Calculated properties

* CaTa2O6 (No. 162): r2SCANh magnetic moment 0.00 μ_B/atom